Calculated properties

Compound; Case; Functional; Remark; Gibbs free energy of reaction at 25 °C [kJ mol⁻¹]
the aqueous reaction CH3C(O)OOH + GeF3(GeH3) → CH3COOH + GeF3(OGeH3); undissociated molecules at 1 mol/L in pure water, no explicit solvent; ωB97M-V/C-PCM//B3LYP-D4; checked against only a few measurements; -336.0
aqueous reaction H3PO4 + Zr(OH)3(OSi(OH)3) → Si(OH)3(OP(O)(OH)2) + Zr(OH)4; undissociated solutes at 1 mol L⁻¹ in pure water, no explicit solvent molecules; LC-ωPBE-D3(BJ)/SMD//B3LYP-D4; checked against only a few measurements; 20.5
conversion of CH3C(O)OOH and SiH(OH)(CH3)(SiH3) to CH3COOH and Si(OH)2(CH3)(SiH3) in an aqueous medium; undissociated solutes at 1 mol L⁻¹ in pure water, no explicit solvent molecules; DLPNO-CCSD(T)/CBS//B3LYP-D4 plus ωB97M-V/SMD solvation; checked against only a few measurements; -453.0
conversion of HF and GeH(OH)(SiH3)2 to GeHF(OH)(SiH3) and SiH4 in an aqueous medium; undissociated solutes at 1 mol L⁻¹ in pure water, no explicit solvent molecules; LC-ωPBE-D3(BJ)/SMD//B3LYP-D4; "checked against only a few measurements; the continuum hydrates HF too weakly"; -57.2
the aqueous reaction HF + Si(SiH3)3(OSiH3) → SiF(SiH3)2(OSiH3) + SiH4; undissociated molecules at 1 mol/L in pure water, no explicit solvent; PBE0-D3(BJ)/SMD//B3LYP-D4; "checked against only a few measurements; the continuum hydrates HF too weakly"; -106.4
aqueous reaction CH3C(O)OOH + H15FSi10 (SMILES F[SiH]1[SiH]2[SiH2][SiH]3[SiH2][SiH]([SiH2]2)[SiH2][SiH]1[SiH2]3) → CH3COOH + H15FOSi10 (SMILES F[SiH]1O[SiH]2[SiH2][SiH]3[SiH2][SiH]([SiH2]2)[SiH2][SiH]1[SiH2]3); undissociated solutes at 1 mol L⁻¹ in pure water, no explicit solvent molecules; PBE0-D3(BJ)/SMD//B3LYP-D4; checked against only a few measurements; -475.2
conversion of HF and In(OH)2(NH2)(H2O) to NH3 and InF(OH)2(H2O) in an aqueous medium; undissociated solutes at 1 mol L⁻¹ in pure water, no explicit solvent molecules; ωB97M-V/C-PCM//B3LYP-D4; checked against only a few measurements; -4.4
aqueous reaction HOOCCOOH + Sn(OH)3(OIn(OH)2(H2O)) → In(OH)2(OC(O)(C(O)(OH)))(H2O) + Sn(OH)4; undissociated solutes at 1 mol L⁻¹ in pure water, no explicit solvent molecules; LC-ωPBE-D3(BJ)/SMD//B3LYP-D4; checked against only a few measurements; -41.8